DFT results

crystal & symmetry & system & theory & result & observed \\
\hline
CaV2O6 & Pmn21 & - & HSE06 hybrid DFT & formation enthalpy -2.55 eV atom⁻¹ & CaV2O6 (C2/m): formation enthalpy -2329.3 kJ/mol (single crystal, 298 K) \\
BaYbMg3F10 & P21/c & - & r2SCAN meta-GGA & incompressibility 76 GPa & - \\
monoclinic SiTeO4 & P21/m, No. 11 & - & r²SCAN+D4 & mean atomic volume 13.5 Å3/atom & - \\
MgAl2SiAs4 & Pmn21 & (120) surface & r2SCAN meta-GGA & specific surface energy 0.72 J/m2 & - \\
monoclinic PdBr2 (palladium bromide) & P21/c, No. 14 & - & r²SCAN+rVV10 & lattice thermal conductivity along the most conductive direction at 300 K (BTE, r2SCAN) 1.98 W/(m·K) & - \\
tetragonal Ga2Te5 (digallium pentatelluride) & P4/nnc, No. 126 & temperature: 600, bands: hse06, carriers: holes, doping: 19 & phonons at Γ and the response to a field (r²SCAN+rVV10) & ε_s (AMSET input) 24.0; effective polar optical phonon energy 16 meV & - \\
orthorhombic Au2Cd3 & Cmcm, No. 63 & - & r2SCAN meta-GGA & total magnetic moment per atom 0.00 μB per atom & - \\
orthorhombic RhAsSe & Pmn21, No. 31 & - & r²SCAN+rVV10 & mean atomic volume 18.1 Å3/atom & - \\